Simulation summary

[transition-state theory on RPBE//r2SCAN+rVV10] alpha-cristobalite SiO₂ (101) surface, single silanol coverage 4.9 /nm², reaction O-Hf(C5H5)(NMe2)2* + H2O → O-Hf(NMe2)2(OH)* + CpH (co-reactant's ligand exchange; following O-H* + HfCp(NMe2)3 → O-Hf(C5H5)(NMe2)2* + HNMe2; the grafted Hf is bonded to one O of the surface), 1.63 nm² slab cell (remark: r2SCAN+rVV10 missed its lab check on barriers; a higher saddle may lie on the way): log10 of the rate constant in s⁻¹ from the adsorbed state at 300 °C = 5.1, log10 of the rate constant in s⁻¹ from the adsorbed state at 400 °C = 6.4
[transition-state theory on HSE06-D3(BJ)//r2SCAN+rVV10] otherwise H-covered Si(001) with a (2×1) reconstruction, reaction GeCl4(g) → GeCl3* + Cl* (dissociative adsorption) at the two atoms of one dimer (bare Ge and bare Ge), 2.36 nm² slab cell (remark: r2SCAN+rVV10 missed its lab check on barriers): log10 of the rate constant in s⁻¹ from the adsorbed state at 800 °C = 11.3, log10 of the rate constant in s⁻¹ from the adsorbed state at 1000 °C = 11.5
[transition-state theory on HSE06-D3(BJ)//r2SCAN+rVV10 with a ωB97M-V cluster correction] H-terminated Si(100)-(2×1) with one H per dimer atom, reaction Si-H* + MoO2Cl2 → Si-Cl* + MoHO2Cl (ligand's swap with surface hydrogen), 1.18 nm² slab cell (remark: not checked against measurements): log10 of the rate constant in s⁻¹ from the adsorbed state at 300 °C = 3.1, log10 of the rate constant in s⁻¹ from the adsorbed state at 400 °C = 4.4